First-principles data

r²SCAN+rVV10 predicts that the (110) surface of CoCu2Al2 (I4mm) (4.2 Å film) has a work function of 4.68 eV.